At the r2SCAN+U level, MnRhTeO6 (space group P-31c) (T = 600 K) (remark: metallic, and in good metals electrons carry most of the heat; the lattice part leaves out scattering by electrons, so may be too high) shows a lattice thermal conductivity (kL) of 4.8 W/(m·K), a monoisotopic lattice thermal conductivity of 4.8 W/(m·K), a lattice thermal conductivity at a grain size of 100 nm of 3.8 W/(m·K), a thermal diffusivity α (lattice only) of 1.4 mm²/s, a CV/V of 3.37 MJ/(m³ K) and a heat-capacity-weighted anharmonic linewidth (% of frequency) of 2.8. According to r2SCAN+rVV10, the gold aluminum selenide AuAlSe2 (space group Ibam) (T = 600 K) has a median MFP of heat-carrying phonons of 11 nm, a thermal-conductivity-weighted median phonon group velocity of 1.6 km/s and a median phonon scattering time for heat-carrying modes of 10 ps. According to r2SCAN+U and HSE06, MgTi4O8 (space group P1) (remark: signs depend on the cell's orientation) has a piezoelectric charge constant (d21) of 9.8 pC/N, a piezoelectric charge constant (d22) of -14.6 pC/N, a piezoelectric charge constant (d23) of 3.4 pC/N, a piezoelectric charge constant (d24) of -27.8 pC/N, a piezoelectric charge constant (d25) of -7.5 pC/N and a piezoelectric charge constant (d26) of 44.7 pC/N. According to DFT-r2SCAN, CaAlGeF (space group P4/nmm) (T = 600 K) has a κ-weighted median phonon group velocity for transport along the least conductive direction of 2.2 km/s and a median relaxation time τ of the heat carriers in the most thermally resistive direction of 6.9 ps. According to DFT-r2SCAN, the barium tin oxide Ba2Sn3O8 (space group C2/m) (T = 300 K) has a frequency at which the normalised accumulated lattice thermal conductivity reaches 50% of 50 1/cm and a frequency at which the normalised accumulated lattice thermal conductivity reaches 90% of 140 1/cm. According to DFT-r2SCAN, AuInCr4S8 (space group F-43m) has an energy above the convex hull of 0.0 meV per atom, a cohesive energy of 4.02 eV/atom, a mass per unit volume of 4.84 g/cm3 and an E_form (SOC) of -0.915 eV/atom. At the DFT-r2SCAN level, intermetallic TiRuAl2 (space group F-43m) shows a largest longitudinal piezoelectric stress constant of 0.38 C/m², a largest longitudinal piezoelectric modulus d of 1.5 pC/N, a largest shear piezoelectric strain coefficient of 2.6 pC/N, an absolute hydrostatic piezoelectric constant dh of 0.0 pC/N, an effective g33 along the optimum direction of 3.1 mV m/N and a largest squared thickness coupling factor of 0.1 %. According to r2SCAN+U, FeSbO2F2 (space group C2/c) has a 1D u_rms(Fe) at 298 K of 0.070 angstrom, a 1D u_rms(Sb) at 298 K of 0.078 angstrom, a 1D u_rms(O) at 298 K of 0.088 angstrom and a 1D u_rms(F) at 298 K of 0.102 angstrom. According to DFT-r2SCAN, Pr2O2Se (space group P-3m1) has a high-frequency dielectric constant ε∞ of 5.20, an ionic contribution to the dielectric constant of 8.55, an optical refractive index of 2.28, a birefringence of 0.015, a reflectance R (hν < Eg) of 0.152 and an electronic polarizability αe of 14.0 Å³ per formula unit. At the r2SCAN + SOC level, holes in CdCl2-type MgCl2 shows a Seebeck coefficient at 600 K and a carrier concentration of 1e+18 cm⁻³ of 714 μV/K, a Seebeck coefficient at 600 K and a carrier concentration of 1e+19 cm⁻³ of 516 μV/K, a Seebeck coefficient at 600 K and a carrier concentration of 1e+20 cm⁻³ of 320 μV/K and a Seebeck coefficient at 600 K and a carrier concentration of 1e+21 cm⁻³ of 145 μV/K. At the DFT-r2SCAN level, the potassium barium chromium oxide K2BaCr2O8 (space group R-3m) shows a high-frequency dielectric constant ε∞ of 3.07, an optical refractive index of 1.75, a birefringence of 0.075, a reflectance R (hν < Eg) of 0.075, an electronic polarizability αe of 19.7 Å³ per formula unit and a maximum polar-mode LO frequency ωLO of 986 1/cm. According to DFT-r2SCAN, the lithium rhodium fluoride LiRhF6 (space group R-3) has a net magnetic moment μ of 0.00 μB per atom.